Relaxed structures from a DFT study of interstitial O at the Ga core of the 90° Shockley partial in GaSb (F-43m)

They can include metastable forms and reference structures, such as a clean host or a free molecule. Learned potentials proposed many of the starting structures, and made any amorphous part.

The defect in the dipole's cell (Ga288OSb288, charge -2), relaxed in r2SCAN:
577
Lattice="21.2393 -21.3152 0.0118 23.7565 21.3152 -0.032 0 0 17.3492" pbc="T T T"
Sb 22.103 -18.212 0.015
Ga 24.575 -17.311 0.01
Sb 24.472 -14.659 0.009
Sb 16.967 -14.647 0.019
Ga 19.473 -13.756 0.02
Ga 26.936 -13.729 0
Sb 11.879 -11.105 0.024
Sb 19.44 -11.092 0.016
Sb 26.898 -11.095 0.002
Ga 21.948 -10.209 0.011
Sb 29.383 -7.615 -0.002
Sb 21.979 -7.55 0.013
Ga 31.87 -6.796 0.021
Ga 16.984 -6.651 0.005
Ga 24.485 -6.657 0.007
Ga 9.301 -6.627 0.016
Sb 31.912 -4.185 0.018
Sb 9.207 -3.963 0.012
Sb 17.113 -3.991 0
Sb 24.605 -4 0.008
Sb 39.165 -4.042 0.029
Ga 4.131 -3.117 0.014
Ga 19.665 -3.11 0.005
Ga 27.111 -3.093 -0.001
Sb 3.696 -0.467 0.044
Sb 20.053 -0.465 -0.009
Sb 41.294 -0.464 0.012
Ga 1.18 0.443 0.013
Ga 8.581 0.438 0.045
Sb 38.333 3.049 0.014
Sb 8.267 3.115 -0.007
Sb 22.87 3.105 0.001
Sb 15.532 3.232 0.006
Ga 33.079 3.85 0.034
Ga 25.398 4.003 -0.001
Ga 40.822 4.003 0.002
Ga 18.008 4.06 0.006
Sb 33.103 6.562 0.005
Sb 18.07 6.692 0.007
Sb 25.511 6.662 0
Ga 28.036 7.539 0.002
Ga 35.626 7.508 0.001
Ga 20.555 7.571 -0.001
Sb 20.571 10.217 0.001
Sb 28.066 10.204 -0.002
Ga 15.603 11.065 0.019
Ga 23.059 11.108 -0.007
Ga 30.585 11.088 0.007
Sb 15.566 13.701 0.05
Sb 23.012 13.761 -0.009
Sb 30.553 13.759 -0.005
Ga 18.025 14.629 0.004
Ga 25.504 14.647 -0.013
Sb 25.394 17.302 -0.017
Ga 20.375 18.196 -0.004
Ga 34.357 -3.257 0.076
Ga 38.754 0.382 0.124
Ga 14.962 0.672 0.351
Ga 12.688 0.648 1.388
Sb 13.234 -3.865 2.009
Sb 11.902 3.137 2.032
Ga 13.174 -6.553 2.096
Ga 15.869 -3.042 2.145
Sb 31.079 -0.501 2.136
Ga 26.236 0.46 2.135
Ga 7.011 4.064 2.121
Ga 14.31 4.141 2.146
Ga 9.419 7.576 2.113
Sb 18.377 -18.203 2.19
Ga 20.86 -17.302 2.188
Sb 20.746 -14.647 2.184
Sb 28.179 -14.616 2.151
Ga 15.654 -13.798 2.189
Ga 23.236 -13.76 2.179
Sb 15.65 -11.108 2.178
Sb 23.194 -11.105 2.177
Sb 30.63 -11.11 2.152
Ga 33.132 -10.29 2.166
Ga 10.622 -10.163 2.194
Ga 18.173 -10.209 2.187
Ga 25.682 -10.206 2.176
Sb 33.118 -7.67 2.167
Sb 25.705 -7.556 2.175
Sb 10.632 -7.462 2.183
Sb 18.21 -7.536 2.195
Ga 20.737 -6.658 2.185
Ga 28.198 -6.678 2.164
Ga 35.563 -6.714 2.224
Sb 5.432 -3.992 2.196
Sb 20.864 -3.996 2.193
Sb 28.294 -4.026 2.162
Ga 30.786 -3.154 2.16
Ga 23.391 -3.094 2.176
Ga 7.933 -3.046 2.214
Ga 37.984 -3.038 2.189
Sb 37.314 -0.484 2.164
Sb 16.491 -0.436 2.207
Sb 23.701 -0.443 2.181
Ga 4.945 0.445 2.186
Ga 18.963 0.453 2.185
Ga 42.517 0.456 2.156
Sb 34.328 2.957 2.236
Sb 4.575 3.102 2.165
Sb 19.167 3.109 2.176
Sb 26.642 3.103 2.164
Ga 36.954 3.847 2.181
Ga 21.661 4.006 2.173
Ga 29.221 3.958 2.162
Sb 29.302 6.635 2.166
Sb 36.889 6.56 2.165
Sb 21.771 6.661 2.168
Sb 14.358 6.751 2.174
Ga 31.853 7.483 2.187
Ga 16.85 7.569 2.176
Ga 24.271 7.559 2.167
Sb 16.851 10.201 2.18
Sb 24.303 10.217 2.165
Sb 31.873 10.186 2.171
Ga 19.327 11.101 2.168
Ga 26.808 11.106 2.164
Sb 19.28 13.746 2.166
Sb 26.775 13.767 2.161
Ga 21.755 14.642 2.161
Ga 29.281 14.663 2.166
Sb 21.642 17.291 2.154
Ga 24.11 18.192 2.15
Sb 23.777 20.851 2.159
Sb 35.561 -4.076 2.265
Sb 7.473 -0.407 2.262
Ga 33.677 0.339 2.388
Sb 12.87 -0.408 3.898
Ga 38.796 0.4 4.14
Ga 12.107 -2.956 4.236
Ga 10.691 4.043 4.229
Sb 16.976 -14.651 4.349
Sb 24.476 -14.659 4.348
Ga 26.953 -13.767 4.34
Sb 19.446 -11.099 4.348
Sb 26.904 -11.122 4.339
Ga 29.388 -10.255 4.322
Ga 14.391 -10.16 4.335
Ga 21.952 -10.214 4.346
Sb 21.985 -7.557 4.346
Sb 29.38 -7.624 4.33
Sb 14.407 -7.464 4.31
Ga 31.879 -6.843 4.326
Ga 24.486 -6.657 4.342
Sb 31.878 -4.231 4.308
Sb 24.606 -4.003 4.34
Sb 39.196 -4.04 4.328
Sb 9.421 -3.746 4.349
Ga 27.112 -3.114 4.329
Sb 27.371 -0.46 4.326
Sb 41.331 -0.46 4.315
Ga 29.864 0.414 4.261
Ga 1.231 0.45 4.345
Sb 15.467 3.096 4.291
Sb 22.876 3.108 4.343
Sb 38.345 3.055 4.331
Sb 8.187 3.26 4.325
Ga 17.943 3.993 4.342
Ga 25.404 4.008 4.331
Ga 40.833 4.004 4.318
Sb 18.049 6.646 4.339
Sb 10.655 6.688 4.261
Sb 25.522 6.673 4.332
Ga 20.535 7.542 4.336
Ga 35.63 7.499 4.334
Ga 13.124 7.585 4.34
Ga 28.048 7.562 4.326
Sb 13.119 10.208 4.342
Sb 20.56 10.193 4.331
Sb 28.092 10.235 4.328
Ga 15.609 11.065 4.344
Ga 23.048 11.094 4.334
Ga 30.618 11.143 4.328
Sb 23.005 13.749 4.33
Sb 30.624 13.835 4.324
Ga 18.04 14.631 4.334
Ga 25.495 14.639 4.328
Sb 25.377 17.294 4.323
Ga 20.404 18.199 4.326
Sb 22.115 -18.209 4.358
Ga 24.589 -17.31 4.355
Ga 19.481 -13.76 4.351
Sb 11.88 -11.111 4.355
Ga 16.953 -6.606 4.36
Ga 9.386 -6.465 4.352
Sb 17.046 -3.932 4.373
Ga 4.104 -3.121 4.354
Ga 19.621 -3.082 4.357
Sb 3.736 -0.461 4.358
Sb 19.983 -0.435 4.438
Ga 15.317 0.414 4.384
Ga 22.522 0.458 4.382
Sb 30.444 3.036 4.35
Ga 33.083 3.843 4.41
Sb 33.101 6.557 4.382
Sb 15.582 13.697 4.351
Ga 34.296 -3.288 4.462
Ga 8.374 0.641 4.522
O 10.081 0.18 4.746
Sb 33.862 -0.693 4.93
Ga 11.45 0.591 5.853
Sb 31.225 -0.657 6.251
Sb 37.764 -0.473 6.405
Sb 11.847 3.173 6.413
Ga 9.432 7.564 6.443
Sb 18.363 -18.204 6.527
Ga 20.853 -17.307 6.529
Sb 20.741 -14.65 6.524
Sb 28.184 -14.606 6.528
Ga 23.235 -13.765 6.521
Ga 15.703 -13.747 6.513
Sb 15.673 -11.075 6.499
Sb 23.192 -11.108 6.517
Sb 30.636 -11.112 6.486
Ga 10.623 -10.163 6.518
Ga 18.193 -10.197 6.514
Ga 25.681 -10.214 6.506
Ga 33.121 -10.247 6.518
Sb 25.702 -7.564 6.51
Sb 33.113 -7.623 6.52
Sb 10.629 -7.463 6.516
Sb 18.228 -7.534 6.509
Ga 35.602 -6.788 6.547
Ga 20.751 -6.656 6.513
Ga 28.198 -6.7 6.501
Ga 13.167 -6.551 6.502
Sb 28.273 -4.057 6.5
Sb 5.429 -4.006 6.509
Sb 20.879 -3.998 6.51
Sb 13.222 -3.859 6.5
Ga 30.768 -3.251 6.461
Ga 23.407 -3.099 6.511
Ga 37.974 -3.14 6.492
Ga 7.925 -3.045 6.5
Sb 23.748 -0.45 6.529
Ga 26.252 0.475 6.51
Ga 42.54 0.461 6.474
Sb 4.582 3.111 6.517
Sb 19.14 3.097 6.518
Sb 26.629 3.118 6.506
Ga 14.331 4.017 6.474
Ga 21.649 3.993 6.509
Ga 29.188 3.994 6.488
Ga 37.056 3.973 6.509
Ga 7.024 4.076 6.53
Sb 36.953 6.647 6.501
Sb 14.346 6.661 6.487
Sb 21.764 6.655 6.507
Sb 29.288 6.661 6.501
Ga 16.827 7.544 6.502
Ga 24.269 7.548 6.502
Ga 31.829 7.53 6.514
Sb 16.843 10.184 6.509
Sb 24.302 10.207 6.501
Sb 31.863 10.217 6.503
Ga 19.325 11.078 6.498
Ga 26.809 11.094 6.498
Sb 19.289 13.722 6.488
Sb 26.773 13.755 6.494
Ga 21.759 14.642 6.5
Ga 29.278 14.65 6.487
Sb 21.657 17.295 6.493
Ga 24.125 18.202 6.498
Sb 23.826 20.867 6.505
Sb 35.577 -4.163 6.578
Ga 15.819 -3.001 6.569
Ga 4.818 0.445 6.583
Ga 18.704 0.454 6.615
Sb 34.537 3.035 6.59
Sb 7.291 -0.441 6.651
Sb 16.113 -0.345 6.773
Ga 35.307 0.46 6.818
Sb 11.093 -0.435 8.317
Ga 30.14 0.435 8.539
Sb 14.445 -7.517 8.647
Sb 39.206 -4.089 8.643
Ga 11.719 -3.029 8.587
Sb 27.554 -0.456 8.601
Ga 38.894 0.415 8.595
Sb 30.485 3.082 8.63
Ga 10.694 4.104 8.594
Sb 10.652 6.726 8.622
Sb 22.117 -18.206 8.701
Ga 24.59 -17.306 8.696
Sb 16.972 -14.641 8.691
Sb 24.487 -14.65 8.689
Ga 19.48 -13.752 8.694
Ga 26.952 -13.714 8.686
Sb 11.881 -11.096 8.692
Sb 19.443 -11.088 8.689
Sb 26.921 -11.074 8.679
Ga 14.405 -10.195 8.672
Ga 21.953 -10.205 8.686
Ga 29.415 -10.21 8.654
Sb 29.431 -7.565 8.668
Sb 21.986 -7.545 8.687
Ga 24.494 -6.653 8.681
Ga 31.924 -6.701 8.683
Ga 9.301 -6.622 8.69
Ga 16.983 -6.647 8.683
Sb 31.969 -4.054 8.676
Sb 9.21 -3.958 8.691
Sb 17.112 -3.986 8.68
Sb 24.62 -3.993 8.681
Ga 4.146 -3.108 8.697
Ga 19.664 -3.106 8.687
Ga 27.135 -3.098 8.669
Sb 20.042 -0.46 8.7
Sb 41.389 -0.465 8.657
Ga 1.234 0.451 8.743
Ga 8.611 0.458 8.74
Ga 22.554 0.459 8.687
Sb 8.274 3.127 8.663
Sb 22.87 3.108 8.683
Sb 38.35 3.053 8.681
Sb 15.53 3.239 8.689
Ga 33.091 3.903 8.696
Ga 25.399 4.005 8.68
Ga 40.841 4.011 8.674
Ga 18.007 4.064 8.684
Sb 33.103 6.599 8.673
Sb 18.07 6.698 8.677
Sb 25.509 6.665 8.677
Ga 28.035 7.538 8.678
Ga 35.632 7.52 8.663
Ga 13.141 7.561 8.652
Ga 20.555 7.575 8.675
Sb 13.127 10.187 8.657
Sb 20.572 10.221 8.674
Sb 28.066 10.205 8.674
Ga 15.615 11.046 8.684
Ga 23.062 11.109 8.67
Ga 30.583 11.092 8.677
Sb 15.588 13.675 8.706
Sb 23.02 13.762 8.669
Sb 30.553 13.763 8.666
Ga 18.053 14.588 8.656
Ga 25.512 14.652 8.667
Sb 25.408 17.308 8.664
Ga 20.403 18.185 8.661
Ga 34.474 -3.274 8.794
Sb 3.759 -0.453 8.802
Ga 14.946 0.684 9.041
Sb 35.01 -0.692 9.233
Ga 12.673 0.66 10.091
Sb 37.584 -0.651 10.63
Sb 13.239 -3.872 10.7
Sb 11.887 3.157 10.726
Sb 28.191 -14.62 10.834
Sb 23.202 -11.099 10.85
Sb 30.625 -11.093 10.826
Ga 33.126 -10.28 10.835
Sb 33.11 -7.657 10.839
Sb 25.72 -7.547 10.847
Ga 28.216 -6.666 10.836
Ga 13.176 -6.558 10.781
Sb 28.32 -4.011 10.839
Ga 38.007 -3.26 10.832
Ga 15.867 -3.046 10.827
Sb 31.101 -0.486 10.799
Sb 23.769 -0.444 10.848
Ga 26.337 0.45 10.809
Ga 42.506 0.466 10.844
Sb 26.659 3.101 10.835
Ga 29.237 3.944 10.846
Ga 36.932 3.851 10.834
Ga 7.032 4.056 10.808
Ga 14.298 4.152 10.82
Sb 29.308 6.627 10.837
Sb 36.885 6.565 10.829
Sb 21.767 6.666 10.846
Sb 14.359 6.76 10.848
Ga 9.417 7.598 10.784
Ga 16.853 7.567 10.85
Ga 24.27 7.562 10.845
Sb 24.305 10.221 10.844
Sb 31.871 10.197 10.843
Ga 19.33 11.098 10.846
Ga 26.813 11.113 10.841
Sb 19.283 13.742 10.845
Sb 26.786 13.777 10.84
Ga 21.759 14.638 10.839
Ga 29.296 14.68 10.842
Sb 21.645 17.289 10.833
Ga 24.114 18.192 10.83
Sb 18.383 -18.196 10.866
Ga 20.87 -17.295 10.868
Sb 20.749 -14.642 10.859
Ga 15.654 -13.798 10.859
Ga 23.241 -13.755 10.854
Sb 15.651 -11.108 10.851
Ga 10.625 -10.164 10.866
Ga 18.174 -10.209 10.861
Ga 25.691 -10.198 10.851
Sb 10.634 -7.466 10.854
Sb 18.214 -7.535 10.868
Ga 35.593 -6.834 10.912
Ga 20.743 -6.657 10.858
Sb 5.457 -3.968 10.875
Sb 20.877 -3.994 10.867
Ga 23.408 -3.091 10.851
Ga 30.821 -3.143 10.855
Ga 7.965 -3.016 10.903
Sb 16.424 -0.43 10.928
Ga 5.086 0.458 10.934
Ga 18.913 0.452 10.884
Sb 34.288 3.013 10.915
Sb 4.596 3.102 10.851
Sb 19.16 3.109 10.855
Ga 21.657 4.009 10.852
Ga 31.85 7.501 10.862
Sb 16.856 10.196 10.855
Sb 23.766 20.851 10.853
Sb 35.579 -4.217 10.968
Sb 7.684 -0.349 11.079
Ga 33.577 0.433 11.112
Sb 12.697 -0.383 12.602
Ga 12.086 -2.979 12.917
Sb 41.212 -0.467 12.94
Ga 38.637 0.432 12.942
Ga 10.678 4.112 12.918
Sb 10.659 6.737 12.935
Sb 22.123 -18.205 13.036
Ga 24.599 -17.306 13.032
Sb 16.964 -14.659 13.023
Sb 24.479 -14.656 13.023
Ga 19.473 -13.766 13.023
Ga 26.957 -13.763 13.016
Sb 11.884 -11.109 13.028
Sb 19.445 -11.103 13.021
Sb 26.908 -11.117 13.015
Ga 14.394 -10.163 13.011
Ga 21.952 -10.216 13.018
Ga 29.389 -10.24 13.002
Sb 21.992 -7.557 13.017
Sb 29.386 -7.607 13.009
Sb 14.413 -7.469 12.988
Ga 31.882 -6.813 13.006
Ga 24.494 -6.654 13.014
Ga 16.959 -6.609 13.034
Ga 9.389 -6.5 13.032
Sb 31.906 -4.196 13.009
Sb 39.195 -4.06 13.044
Sb 24.625 -3.999 13.012
Sb 17.052 -3.936 13.047
Sb 9.414 -3.788 13.033
Ga 4.107 -3.115 13.029
Ga 19.627 -3.084 13.029
Ga 27.133 -3.101 13.01
Sb 3.744 -0.456 13.029
Sb 27.469 -0.456 13.016
Ga 1.224 0.453 13.028
Ga 22.546 0.455 13.035
Sb 30.461 3.036 13.042
Sb 15.447 3.101 12.964
Sb 22.882 3.106 13.012
Sb 38.306 3.086 12.999
Sb 8.213 3.226 13.007
Ga 17.932 3.989 13.018
Ga 25.414 4.001 13.006
Ga 40.826 3.993 12.99
Sb 18.041 6.644 13.019
Sb 25.525 6.667 13.005
Ga 20.528 7.544 13.015
Ga 35.633 7.504 13.009
Ga 13.132 7.6 13.014
Ga 28.052 7.551 13.002
Sb 13.12 10.218 13.012
Sb 20.555 10.198 13.015
Sb 28.093 10.227 13.002
Ga 15.62 11.036 13.032
Ga 23.045 11.096 13.012
Ga 30.617 11.136 13.008
Sb 23.003 13.752 13.012
Sb 30.622 13.827 13.002
Ga 18.041 14.611 13.022
Ga 25.495 14.641 13.005
Sb 25.378 17.298 13.002
Ga 20.393 18.198 12.997
Ga 34.345 -3.279 13.113
Sb 19.998 -0.437 13.101
Ga 15.184 0.428 13.089
Ga 30.012 0.379 13.055
Ga 33.065 3.896 13.102
Sb 33.098 6.591 13.057
Sb 15.595 13.657 13.06
Ga 8.81 0.659 13.353
Sb 33.94 -0.687 13.466
Ga 11.079 0.647 14.407
Sb 31.338 -0.654 15.128
Ga 42.416 0.444 15.147
Sb 11.825 3.141 15.065
Ga 14.313 4.006 15.149
Ga 9.428 7.571 15.124
Sb 23.735 20.861 15.145
Sb 18.343 -18.208 15.2
Ga 20.84 -17.313 15.197
Sb 20.73 -14.654 15.197
Sb 28.186 -14.615 15.199
Ga 23.226 -13.767 15.191
Ga 15.702 -13.749 15.193
Sb 15.675 -11.078 15.174
Sb 23.187 -11.109 15.19
Sb 30.628 -11.111 15.164
Ga 33.116 -10.255 15.189
Ga 10.626 -10.174 15.198
Ga 18.194 -10.2 15.188
Ga 25.677 -10.211 15.179
Sb 25.701 -7.561 15.184
Sb 33.098 -7.636 15.195
Sb 10.635 -7.476 15.197
Sb 18.232 -7.538 15.182
Ga 35.584 -6.795 15.228
Ga 20.755 -6.66 15.184
Ga 28.195 -6.687 15.18
Ga 13.17 -6.555 15.177
Sb 5.425 -4.007 15.183
Sb 20.885 -4.003 15.179
Sb 28.282 -4.04 15.186
Sb 13.219 -3.862 15.173
Ga 30.785 -3.241 15.184
Ga 37.937 -3.162 15.204
Ga 23.412 -3.102 15.179
Ga 7.919 -3.05 15.177
Ga 15.817 -3.006 15.24
Sb 23.762 -0.455 15.181
Sb 37.695 -0.499 15.205
Ga 4.854 0.452 15.227
Ga 26.265 0.466 15.168
Sb 34.525 3.049 15.239
Sb 4.593 3.113 15.191
Sb 19.138 3.094 15.188
Sb 26.637 3.111 15.181
Ga 21.65 3.989 15.177
Ga 29.198 3.986 15.182
Ga 37.033 3.986 15.205
Ga 7.04 4.066 15.2
Sb 14.334 6.654 15.163
Sb 21.764 6.651 15.179
Sb 29.292 6.655 15.179
Sb 36.951 6.655 15.18
Ga 16.82 7.533 15.187
Ga 24.27 7.544 15.174
Ga 31.83 7.528 15.206
Sb 16.839 10.174 15.204
Sb 24.302 10.205 15.175
Sb 31.865 10.213 15.185
Ga 19.316 11.083 15.184
Ga 26.81 11.091 15.171
Sb 19.274 13.732 15.191
Sb 26.773 13.753 15.168
Ga 21.745 14.648 15.176
Ga 29.279 14.647 15.165
Sb 21.635 17.304 15.176
Ga 24.106 18.203 15.168
Sb 35.542 -4.175 15.264
Sb 7.336 -0.432 15.253
Ga 18.698 0.452 15.266
Sb 16.098 -0.348 15.431
Ga 35.261 0.474 15.392
Sb 11.071 -0.408 16.929
Ga 11.707 -3.006 17.243
Ga 30.032 0.394 17.238
Ga 14.403 -10.202 17.347
Ga 29.39 -10.248 17.335
Sb 14.446 -7.523 17.319
Sb 33.921 -0.676 17.312
Sb 27.464 -0.45 17.318
Ga 22.557 0.457 17.331
Sb 30.462 3.046 17.327
Ga 10.692 4.084 17.254
Sb 10.65 6.71 17.294
Ga 13.136 7.556 17.329
Sb 13.123 10.183 17.331
